{"compound": "Co2FeAl(110)", "space_group": "No. 225", "system": "6.0-Å-thick slab", "method": "DFT-PBEsol", "electron work function [eV]": 4.89}
{"compound": "Si2CGe", "space_group": "R3m", "system": "(11-20) surface, 10.0 Å film", "method": "DFT-PBE", "remark": "doubtful", "density of electronic states g(E) within roughly 0.2 eV on either side of the Fermi level [states/eV per atom]": 0.329}